- Nb$_8$Fe [Fmmm]: DFT-PBEsol (remark: without LO-TO splitting) highest zone-center phonon 223 cm⁻¹
- Ba$_4$BiI$_5$ [Immm]: DFT-PBEsol (remark: without LO-TO splitting) highest zone-center phonon 115 cm⁻¹
- tetragonal Bi2CuY [P4/nmm]: PET-MAD-S 1.6 (machine-learned potential) (remark: without LO-TO splitting) highest zone-center phonon 143 cm⁻¹
- Sc$_2$PdCu$_2$ [P4/mbm]: PET-OMat-S (machine-learned potential) (remark: without LO-TO splitting) highest zone-center phonon 265 cm⁻¹
- FeRhCo$_2$ [I-4m2]: PET-OMat-S (machine-learned potential) (remark: without LO-TO splitting) highest zone-center phonon 245 cm⁻¹
- ZrTa$_2$Fe$_3$ [P4/mmm]: SevenNet-l3i5 (machine-learned potential) (remark: without LO-TO splitting) highest zone-center phonon 242 cm⁻¹
- KAgF$_6$ [R-3m]: DFT (LDA) (remark: without LO-TO splitting) highest zone-center phonon 620 cm⁻¹
- ordered Mg$_{0.5}$Cd$_{0.5}$Se$_{0.5}$Te$_{0.5}$ [R3m]: DFT-PBEsol (remark: without LO-TO splitting) highest zone-center phonon 245 cm⁻¹
- Co$_2$AgAl$_4$ [R3m]: PET-OMat-S (machine-learned potential) (remark: without LO-TO splitting) highest zone-center phonon 360 cm⁻¹
- Sc$_3$GaO [Cmcm]: DFT-PBEsol (remark: without LO-TO splitting) highest zone-center phonon 412 cm⁻¹
- Co$_4$Cu [R-3m]: DFT-r2SCAN (remark: without LO-TO splitting) highest zone-center phonon 277 cm⁻¹
- HfMn4P2 [P42/mnm]: PET-OMat-S (machine-learned potential) (remark: without LO-TO splitting) highest zone-center phonon 459 cm⁻¹